When a Si atom (bonded to 1 F at 1.57 Å and 3 O at 1.58 to 1.61 Å; bonded to the added F; 4.3 Å into the amorphous SiO2 from the interface) at a Si dangling bond (backed by three O) with added F (charge 0; 4.6 Å into the amorphous SiO2 from the interface) in a stack of SiO2 on Si(110) is calculated with r²SCAN ΔSCF on HSE06 geometries (remark: atoms' shifts narrowly missed their lab check; one small model of the interface; the frozen core made Si's shifts 12% too large in test molecules; includes this model's interface dipole), the BE(Si 2p) − mean BE(Si 2p inside defect-free Si) is 4.13 eV.